First-principles data

rev-vdW-DF2 predicts that a cluster of 4 tungsten atoms on the (101) face of α-cristobalite SiO₂ bearing 4.9 silicon-hydrogen bonds per square nanometer (lowest-lying isomer found, unreacted with the support) (remark: the same calculation in r2SCAN+rVV10 missed its lab check; rests on an intact structure that is metastable against reacting with the surface) has an Eb/n relative to isolated adatoms (positive = attractive) of 3.97 eV, an energy to remove one atom from the cluster as an isolated adatom of 5.69 eV, a formation energy per atom relative to the bulk metal of 4.36 eV and an average energy per atom needed to remove all atoms of the cluster from the surface to vacuum as free atoms of 4.37 eV.
r²SCAN+rVV10 predicts that Nb5 cluster adsorbed on clean GaAs(110) (lowest-lying isomer found, unreacted with the support) (remark: this method missed its lab check; an atom lies within the surface; rests on an intact structure that is metastable against reacting with the surface) has an Eb/n relative to isolated adatoms (positive = attractive) of 1.09 eV, a formation energy per atom relative to the bulk metal of 1.40 eV, an average energy per atom needed to remove all atoms of the cluster from the surface to vacuum as free atoms of 5.36 eV and a ΔE of fission into supported clusters of size 3 and 2 of 0.89 eV.
PBEsol gives Pt3 cluster adsorbed on clean RuO₂(110) (lowest-lying isomer found, unreacted with the support) (remark: the same calculation in r2SCAN+rVV10 missed its lab check; the slab's magnetism may be an artefact) an Eb/n relative to isolated adatoms (positive = attractive) of 1.01 eV and a formation energy per atom relative to the bulk metal of 1.73 eV.
PBEsol predicts that a 3-atom Co cluster on bare GaN(10-10) (lowest form found, unreacted with the surface) (remark: the same calculation in r2SCAN+rVV10 missed its lab check; the intact adatom is only metastable; a much lower form may have been missed) has an Eb/n relative to isolated adatoms (positive = attractive) of 0.87 eV and an energy to remove one atom from the cluster as an isolated adatom of 1.21 eV.